First-principles data

Calculations on a nanosheet of PdNb2SeS5 with PET-OMat-S (machine-learned potential) yield an alloy formation energy referenced to the corresponding PdNb2S6 and PdNb2Se6 sheets of 0.983 meV per atom.